{"compound": "[Pb(C6H4O2)2]2- in aqueous media", "system": "seesaw, singlet, ligand bound by 4 phenolic O; ligand, in any protonation state: catecholate", "method": "B3LYP-D4/C-PCM with 12 explicit outer waters", "mean bond length from Pb to the ligand's phenolic O [Å]": 2.406, "number of hydrogen bonds donated to the outer waters": 0.00, "number of hydrogen bonds accepted from the outer waters": 8}